α-cristobalite SiO2(101) surface with 4.9 single silanol groups per nm², band of the O-H stretch of hydrogen-bonded OH bonded to Al and Si (one mode per cell) at the reacting site after the step Al-O-H* + HfCl4 → Al-O-HfCl3* + HCl (earlier: AlMe3 monomer binds at O-H and loses Me as CH4, then H2O replaces the grafted group's Me with OH, releasing CH4 (twice)), A_cell = 1.6 nm² | rev-vdW-DF2 (remark: the product may have lower forms) | d_avg of the bonds involved in the stretching mode: 1.011 Å